Formula, Case, Method, Remark, ¹⁷O C_Q [MHz], Asymmetry ηQ of the quadrupole coupling tensor
amorphous phase of InGaZnO4 (270 K/ps quench), "O atom (bonded to 1 In, 1 Ga and 1 Zn; 2.91 Å from the defect) at an O vacancy holding one H (charge -1; as H on metal; the missing O was bonded to 2 In and 1 Ga; nearest metals Ga at 1.6 Å, In at 2.1 Å, In at 2.7 Å, Ga at 3.5 Å and Ga at 3.6 Å)", r2SCAN, "such values missed their lab check; a learned potential made the glass; it may ionize in a larger cell; metals trap two of the electrons, and in HSE06 such forms are almost never as stable as charge +1", 4.96, 0.60